Task: estimate the r2SCAN result for BaCaN in R3m.
Answer: calculated density 3.64 g/cm^3, formation energy ΔEcp relative to the most competing phases 53 meV atom⁻¹, cohesive energy Ec 3.66 eV/atom and density of states at the Fermi level 0.33 per eV per atom

Q: What does r2SCAN+rVV10 give for Na₃SrAu in Cmcm?
A: The calculated density is 3.40 g/cm^3, the formation energy ΔEcp relative to the most competing phases is 29 meV atom⁻¹, the cohesive energy Ec is 2.12 eV/atom and the density of states at the Fermi level is 0.46 per eV per atom.

Task: estimate the r2SCAN+rVV10 result for CsHg2Cl5 in P31m.
Answer: calculated density 4.85 g/cm^3, formation energy ΔEcp relative to the most competing phases 70 meV atom⁻¹ and cohesive energy Ec 2.29 eV/atom

Task: estimate the PBEsol result for ThAg₂ in I4/mmm.
Answer: calculated density 11.30 g/cm^3 and density of states at the Fermi level 0.70 per eV per atom

Q: What does r2SCAN give for Y3Al in Pm-3m?
A: The calculated density is 4.43 g/cm^3, the formation energy ΔEcp relative to the most competing phases is 64 meV atom⁻¹, the cohesive energy Ec is 4.18 eV/atom and the density of states at the Fermi level is 0.79 per eV per atom.

Task: estimate the r2SCAN+rVV10 result for BaAg2GeSe4 in I222.
Answer: calculated density 5.84 g/cm^3, formation energy ΔEcp relative to the most competing phases -19 meV atom⁻¹ and cohesive energy Ec 3.77 eV/atom
When it is measured, the density is 5.821 g/cm³ (orthorhombic, calculated from X-ray cell).

Q: What does r2SCAN+rVV10 give for NaLaO₂ in R3̄m?
A: The calculated density is 5.08 g/cm^3, the formation energy ΔEcp relative to the most competing phases is 45 meV atom⁻¹ and the cohesive energy Ec is 5.64 eV/atom.

Q: What does PBEsol give for YSbTe in I4/mmm?
A: The calculated density is 6.88 g/cm^3 and the density of states at the Fermi level is 0.19 per eV per atom.

Task: estimate the LDA result for Ni₃Pd₃Si₂P in P6̄2m.
Answer: calculated density 9.02 g/cm^3 and density of states at the Fermi level 0.20 per eV per atom

Q: What does r2SCAN give for Pb₃(BO₃)₂ in R3̄c?
A: The calculated density is 7.79 g/cm^3, the formation energy ΔEcp relative to the most competing phases is 58 meV atom⁻¹ and the cohesive energy Ec is 5.30 eV/atom.

Task: estimate the r2SCAN+rVV10 result for Rb₂Nb₂OSe₅ in P2₁.
Answer: calculated density 4.34 g/cm^3, formation energy ΔEcp relative to the most competing phases 66 meV atom⁻¹ and cohesive energy Ec 4.51 eV/atom

Q: What does r2SCAN+rVV10 give for RuAsTe in P2₁/c?
A: The calculated density is 8.52 g/cm^3, the formation energy ΔEcp relative to the most competing phases is -51 meV atom⁻¹ and the cohesive energy Ec is 4.58 eV/atom.
In the lab, it shows a density of 8.58 g/cm³ (arsenopyrite type, 298 K, X-ray density).